{"formula": "CHF₃ on bare alpha-Al₂O₃(0001)", "case": "associative (non-dissociative) adsorption at 0.73 nm⁻²", "xc": "ωB97M-V//r2SCAN+rVV10", "remark": "not checked against measurements", "adsorption energy (negative if bound) [eV]": -0.81}
{"formula": "Al-terminated θ-CuAl2(100) roughened by a half-monolayer strip of its own atoms between two straight steps", "case": "cut with its top layer 1.09 Å above the next (Al) layer, steps about 12.0 Å apart, 115 Å² surface cell", "xc": "LAK + Boltzmann transport", "remark": "the same calculation in r2SCAN missed its lab check on pure metals; the bare face reconstructs in this cell", "surface diffuseness 1 − p (0 = fully specular)": 0.805, "direction-averaged (ρ − ρ_bulk)·d per surface of a thick film [μΩ cm nm]": 11.98, "surface-scattering resistivity × thickness per surface of a thick film, for transport along the steps in the [001] direction [μΩ cm nm]": 9.68, "thick-film resistivity increase times thickness per surface for current along [010], perpendicular to the steps [μΩ cm nm]": 14.27}
{"formula": "orthorhombic titanium monosilicide", "sg": "Pnma, No. 62", "case": "randomly placed Si vacancies, c = 12.0/100 per lattice site, or 24% relative to Si sites only", "xc": "LDA on PBEsol geometries", "remark": "the lattice partly rebuilt itself on relaxing; a cell changed shape, which a film might not allow; not fully relaxed", "density of states at the Fermi level [states/(eV atom)]": 0.87}
{"formula": "gaseous BCl2(NEt2)", "case": "name: dichloro(diethylamino)borane", "xc": "PBE0-D3(BJ)//ωB97X-D3(BJ)", "remark": "not checked against measurements", "adiabatic ionization energy (AIE) [eV]": 8.73}
{"formula": "single Co adatom on the Co_0.75Ge_0.25 surface alloy on Co(0001) (alloyed in the top layer only)", "xc": "r2SCAN+rVV10", "remark": "this method missed its lab check on metal adatoms; the added element's arrangement is assumed", "Ead, free-atom reference (negative for exothermic adsorption) [eV]": -3.155}
{"formula": "SiH* → H* + Si* on the Si-terminated (101̄2) surface of NbSi₂", "xc": "RPBE//rev-vdW-DF2", "remark": "not checked against measurements", "ΔE of reaction with adsorbates at infinite separation [eV]": 0.01}
{"formula": "gaseous methoxo(methyl)bis(methylcyclopentadienyl)hafnium (Hf(MeCp)2Me(OMe))", "case": "Hf atom (bonded to O and 11 C), single molecule in vacuum", "xc": "r2SCAN on r2SCAN+rVV10 geometries", "initial-state Bader charge of Hf (no core hole) [e]": 2.21, "Bader charge on core-ionised Hf, counting the hole's positive charge [e]": 2.12}
{"formula": "methylated a-SiO₂ representing SiOCH, with surface densities of 2.8 nm⁻² for Si-CH₃ and 1.4 nm⁻² for OH", "case": "reaction OH* + OctPO3H2 → C8H18O3P* + H2O (OctPO3H2 = octylphosphonic acid), A = 2.90 nm² per cell", "xc": "r2SCAN+rVV10", "remark": "one patch of a glass that a learned potential made; the slab may have a lower form", "length of the new Si-O bond in the product [Å]": 1.63}
{"formula": "cubic copper", "sg": "Fm3̄m, No. 225", "case": "C-S pair (interstitial C and S on Cu's site), 108-site cell, d_pair = 4.03 Å, 1 host neighbor in common, CN(C–Cu) = 6", "xc": "PBEsol on rescaled r2SCAN geometries", "remark": "not checked against measurements; may not be converged with the k-mesh", "binding energy (positive for attraction) [eV]": -0.017}
{"formula": "Si(001)-2×1 surface without adsorbates", "case": "band of the Si-H stretch of SiH bonded to three Si (one mode per cell) at the reacting site after the step SiH3Cl(g) → SiH2Cl* + H* (at the two atoms of one dimer (bare Si and bare Si)), in-plane cell area of 2.4 nm²", "xc": "GGA-PBEsol", "remark": "not checked against measurements; the product may have lower forms; rough, from few k-points", "per-cell infrared absorption intensity summed over x and y in the surface plane [km/mol]": 8.6}
{"formula": "Si-H/NH-terminated β-Si₃N₄(0001) (6.0 and 6.0 nm⁻², respectively)", "case": "reaction Si-H* + SiMe3(NMe2) → Si-NMe2* + SiHMe3 (SiMe3(NMe2) = (dimethylamino)trimethylsilane), A = 1.50 nm² per cell", "xc": "HSE06-D3(BJ)//r2SCAN+rVV10", "remark": "r2SCAN+rVV10 missed its lab check on barriers", "Ea from the adsorbed state [eV]": 2.14, "transition-state level, with the zero of energy at the separated reactants [eV]": 1.45}
{"formula": "gas-phase reaction Mo(iPr)F5 → MoF5 + iPr", "xc": "a collision-limit estimate on r2SCAN-D4//PBE0-D3(BJ)", "remark": "not checked against measurements", "log10 k∞ (s⁻¹), upper bound, 200 °C": 7.1, "log10 k∞ (s⁻¹), upper bound, 300 °C": 9.4, "log10 k∞ (s⁻¹), upper bound, 400 °C": 10.9}
{"formula": "amorphous Ga-Zn oxide (Ga:Zn = 1:2)", "case": "O atom (bonded to 1 Ga and 2 Zn at 1.81 to 1.97 Å), defect-free, quenched sample 1", "xc": "r²SCAN", "remark": "such values missed their lab check; a learned potential made the glass; the sign means little, as η is near 1", "oxygen-17 quadrupolar coupling C_Q [MHz]": 4.29, "asymmetry parameter η of the electric field gradient tensor": 0.99}
{"formula": "free-standing HfO₂ slab (parent phase: polar orthorhombic Pca21, orientation: (100), cation layers: 6)", "case": "c is the polar axis, 3 O exchanged for 2 N, 1× per 25 Å² on each surface", "xc": "r2SCAN+rVV10", "remark": "not checked against measurements", "mean d(M–N_4c) at the surface [Å]": 2.12, "average net atomic charge (Bader) of surface nitrogen with 4 cation neighbors [e]": -1.66, "mean d(M–O_2c) at the surface [Å]": 2.02, "average net atomic charge (Bader) of surface oxygen with 2 cation neighbors [e]": -1.30, "mean d(M–O_4c) at the surface [Å]": 2.22, "average net atomic charge (Bader) of surface oxygen with 4 cation neighbors [e]": -1.36}
{"formula": "aqueous cleavage of the Ge-H bond of GeH(GeH3)2-H (a cluster model of germanium) by F⁻ with NH4⁺", "case": "reactants plus 3 explicit H2O, preformed etchant complex conc. 1 M, direct non-adduct route", "xc": "PBE0-D3(BJ)/SMD//B3LYP-D4", "remark": "this method missed its lab check", "Gibbs energy change ΔG for forming the prereaction complex from the separated reactants at 25 °C [kJ/mol]": 24.1, "ΔGTS relative to the free reactants at 25 °C (Ge–F formed, Ge–H broken, H transferred) [kJ/mol]": 141.6, "Gibbs free energy of the product complex relative to the separated reactants at 25 °C [kJ/mol]": 56.3}
{"formula": "gas-phase reaction Sc(SiH3)Cl2 → ScCl2 + SiH3", "xc": "ωB97M-V//PBE0-D3(BJ)", "remark": "not checked against measurements", "bond-breaking enthalpy at 298 K [kJ/mol]": 223.7, "reaction Gibbs free energy at 298 K and 1 bar [kJ/mol]": 184, "reaction Gibbs free energy at 500 K and 1 bar [kJ/mol]": 155, "reaction Gibbs free energy at 700 K and 1 bar [kJ/mol]": 127}
{"formula": "clean Ir(111)", "case": "ordered monolayer of the phosphonic acid C12H27O3P (R-PO(OH)2 → RPO3H* + ½ H2, R = dodecyl)", "xc": "optB88-vdW on rev-vdW-DF2 geometries", "remark": "not checked against measurements; a thicker slab probably binds a little more strongly; a small difference, which magnifies errors", "reaction energy per additional molecule as coverage goes from 3.93 to 4.49 nm⁻² (negative if favourable) [eV]": -2.0, "reaction energy per additional molecule as coverage goes from 4.49 to 5.24 nm⁻² (negative if favourable) [eV]": -2.2}
{"formula": "4H-silicon carbide", "sg": "P6₃mc, No. 186", "case": "substitutional Be impurity at the C site, C site with quasi-cubic stacking, spin magnetic moments of 2 μB in the +2 charge state and 3 μB in the +1 charge state, with the +2 state in a metastable atomic configuration", "xc": "r²SCAN", "remark": "it has rearranged away from the named sites; one charge is never the lowest (negative U); such values missed their lab check", "lattice relaxation energy in charge state +2, starting from the relaxed structure of charge state +1 [eV]": 0.80, "lattice relaxation energy in charge state +1, starting from the relaxed structure of charge state +2 [eV]": 1.15}
{"formula": "amorphous In-Ga-O with In:Ga = 1:1", "case": "O atom (of a hydroxyl; neighbours Ga at 1.95 Å (which has 5 O), In at 2.37 Å (4 O), In at 2.39 Å (6 O); H at 0.983 Å; 0.98 Å from the defect) at interstitial H (charge -1; as a hydroxyl; nearest metals Ga at 2.5 Å, In at 2.7 Å, Ga at 2.8 Å, In at 3.1 Å and Ga at 3.3 Å)", "xc": "LAK on r2SCAN geometries", "remark": "such values missed their lab check; a learned potential made the glass; it may ionize in a larger cell; metals trap two of the electrons, and in HSE06 such forms are almost never as stable as charge +1; includes a lasting rearrangement of the glass", "oxygen-17 quadrupolar coupling C_Q [MHz]": -5.17, "asymmetry parameter η of the electric field gradient tensor": 0.53}
{"formula": "gaseous TiF3(PMe3)", "case": "name: trifluoro(trimethylphosphine)titanium", "xc": "ωB97M-V//ωB97X-D3(BJ)", "remark": "not checked against measurements", "adiabatic ionization energy (AIE) [eV]": 6.68}
{"formula": "gas-phase ion-pair formation e⁻ + IrCp(C2Me2) → Ir(C2Me2)⁺ + Cp⁻ + e⁻", "case": "C2Me2: 2-butyne", "xc": "ωB97M-V//ωB97X-D3(BJ)", "remark": "not checked against measurements; a ground state's spin is unsure", "thermochemical threshold at 0 K [eV]": 10.03}
{"formula": "CH₃CH(a) → CH₃C(a) + H(a) on CoAl(110)-Al/Co", "xc": "r2SCAN+rVV10//rev-vdW-DF2", "remark": "not checked against measurements; the slab's lower magnetic state isn't used", "ΔE of reaction with adsorbates at infinite separation [eV]": -0.79}
{"formula": "gaseous RuF3Cl", "case": "name: chlorotrifluororuthenium", "xc": "r2SCAN-D4//ωB97X-D3(BJ)", "remark": "not checked against measurements", "VDE of the anion [eV]": 4.18}
{"formula": "greenockite (cadmium sulfide)", "case": "substitutional C impurity at the S site, at the chemical-potential limit giving the lowest formation energy, Δμ(C) = 0 eV, Δμ(S) = -1.57 eV (elemental references)", "xc": "r2SCAN+rVV10 with HSE06 band edges", "remark": "not checked against measurements", "energy of defect formation with the Fermi level at the gap centre [eV]": 4.98}
{"formula": "the aqueous cleavage of the Si-N bond of SiH2(NH2)-NHSiH3 (a cluster model of hydrogen-rich nitride or polysilazane) by HF with H3O⁺", "case": "3 further explicit waters, etchant at 1 mol/L, its parts already together, associative path", "xc": "LC-ωPBE-D3(BJ)/SMD//B3LYP-D4", "remark": "this method missed its lab check; the change with temperature is unreliable; probably overstates the barrier, as another protonated group would leave first; ωB97M-V's Si-N barriers are far below those from measured etch rates", "log10 of the per-bond transition state theory rate in s⁻¹ at 80 °C with 1 M preformed etchant complex": 9.7}
{"formula": "bare C54-TiSi2(001)", "case": "F atom (bonded to Si; one of 2 alike) of intact adsorbed SiF4, coverage 0.64 per nm²", "xc": "PBEsol ΔSCF on r2SCAN+rVV10 geometries", "remark": "its lab check passed, but had no case like this; the thin slab distorts; the surface is metastable, as it has a lower form; a bond of the surface opens", "F 1s XPS peak position on a Fermi-referenced binding-energy scale calibrated with one measured line [eV]": 686.40}
{"formula": "gaseous BCl2(NSi2H6)", "case": "name: dichloro(disilylamino)borane", "xc": "ωB97X-D3(BJ)", "net Hirshfeld charge on the B atom [e]": 0.19, "charge on each chlorine atom by Hirshfeld partitioning [e]": -0.05, "Hirshfeld charge on the disilylamido ligand [e]": -0.08}
{"formula": "gaseous SiH(OMe)", "case": "name: hydrido(methoxo)silicon", "xc": "ωB97M-V without VV10//ωB97X-D3(BJ)", "permanent dipole moment (PDM) [D]": 1.52}
{"formula": "activated complex of the gas-phase reaction in which SiHCl₃ silylates CuCl to yield Cu(SiCl₃) and HCl", "case": "reaction path with spin multiplicity 1", "xc": "ωB97X-D3(BJ)", "bond-breaking Cu···Cl distance [Å]": 2.28, "order of the breaking copper-chlorine bond from Mayer analysis": 0.47, "bond-breaking H···Si distance [Å]": 2.96, "order of the breaking hydrogen-silicon bond from Mayer analysis": 0.06, "length of the forming Cu–Si bond [Å]": 2.70, "Mayer bond order between the bond-forming Cu and Si atoms": 0.23}
{"formula": "monoclinic IGZO", "sg": "P2/m, No. 10", "case": "substitutional Ir impurity at the Ga site, Ga and Zn ordered in rows, charge +2, atom: Ga with 5 O at 1.86 to 2.39 Å, 3.2 Å from the defect", "xc": "r2SCAN ΔSCF", "remark": "such values missed their lab check, which had only other elements", "ΔBE(Ga 2p) vs. defect-free bulk [eV]": 0.87, "initial-state contribution to the Ga 2p core-level shift relative to the perfect crystal [eV]": 0.94, "ΔEB(Ga 2p) due to final-state effects (vs. the pristine host) [eV]": -0.07}
{"formula": "thermal ALD of Al3Sc on Al/Sc-terminated Al3Sc(111) from Sc(MeCp)3, then AlCl3, then H2", "case": "doses: 10 Pa for 2 s then 100 Pa for 10 s then 100 Pa for 10 s, with 5 s purges", "xc": "a mean-field microkinetic model on rev-vdW-DF2 (worse than guessing on published processes)", "remark": "this model missed its lab check; growth from the precursor alone may be false; the precursor already loosens a ligand as it lands; the model has no sink for the precursor's carbon, so any that stays limits growth; saturation is unsure, as dense layers rebuild the surface; etching, with solid C favoured; that may be false, as this functional puts deposition too far uphill; the outcome rests on a by-product's vapour pressure, which is very unsure", "net number of Al atoms deposited per unit area per cycle at 300 °C [atoms/nm²]": -4.2, "net number of Sc atoms deposited per unit area per cycle at 300 °C [atoms/nm²]": -1.4}
{"formula": "gas-phase silylation reaction MoOCl₄ + Si₂H₆ → MoO(SiH₃)Cl₃ + SiH₃Cl", "xc": "PBE0-D3(BJ) on a saddle from the learned potential OrbMol-v2", "remark": "not checked against measurements; DFT didn't confirm this saddle", "relative electronic energy ΔE of the singlet TS (separated reactants as zero) [kJ/mol]": 143.8}